DFT results

When diffusion of the interstitial H along the coincidence interface of tetragonal MoSi2(110) with N-terminated TiN(111) (lattices matched 4:9 by surface cells, in-plane rotation 0.1°, TiN lattice strained to fit by 0.9% and 0.6%) is calculated with RPBE (remark: the same calculation in r2SCAN missed its lab check; an idealized interface), the segregation energy relative to the same defect in bulk MoSi$_2$ (negative = favourable) is -1.29 eV.
We ran PBEsol on diffusion of the pair of substitutional Cu and a vacancy on Si sites along the (112)[1-10] symmetric tilt grain boundary in C11b MoSi2 (remark: not checked against measurements) and found that its segregation energy relative to the same defect in bulk MoSi$_2$ (negative = favourable) is -2.21 eV.